Calculations on K$_{4}$H$_{2}$Cl (No. 166) with r²SCAN+rVV10, from the optical spectrum yield an intraband plasma frequency of 1.81 eV.
Calculations on La$_{2}$MoO$_{6}$ (No. 142) with r²SCAN yield a formation energy of -3.2 eV per atom.
Calculations on PdPt$_{2}$In$_{3}$ (No. 65) with r²SCAN+rVV10 yield a formation energy of -0.6 eV per atom.
With r²SCAN+rVV10, we obtain for K3VO4 (I-42m) a crystal density of 2.66 g/cm³, an energy above the convex hull of competing phases of 59 meV per atom and a cohesive energy (E$_{coh}$) of 4.73 eV per atom.